Calculated properties

compound & symmetry & case & theory & remark & result \\
\hline
Mg$_2$N$_3$Ta & C2/m & Ta interstitial & DD-RSH-CAM & further charges may be stable & (+2/+1) thermodynamic transition level above the valence band edge 2.39 eV; (+2/+1) thermodynamic transition level below the conduction band edge 0.00 eV; (+1/0) thermodynamic transition level above the valence band edge 2.39 eV; (+1/0) thermodynamic transition level below the conduction band edge 0.00 eV \\
Os$_2$Si$_3$ & Pbcn & In substitutional on Si, Wyckoff 8d, x = 0.13, y = 0.4, z = 0.4 & HSE06 hybrid DFT & - & (0/-1) thermodynamic transition level above the valence band edge 0.00 eV; (0/-1) thermodynamic transition level below the conduction band edge 1.42 eV \\
GaGeTe & R-3m & F on Te's site & HSE06 hybrid DFT & further charges may be stable & (+1/-1) thermodynamic transition level above the valence band edge 0.23 eV; (+1/-1) thermodynamic transition level below the conduction band edge 0.67 eV \\
BBaFO$_3$Zn & P$\bar{6}$ & Cl substitutional on O & DD-RSH-CAM & - & (+1/0) thermodynamic transition level above the valence band edge 6.43 eV; (+1/0) thermodynamic transition level below the conduction band edge 1.32 eV; (0/-1) thermodynamic transition level above the valence band edge 6.56 eV; (0/-1) thermodynamic transition level below the conduction band edge 1.19 eV \\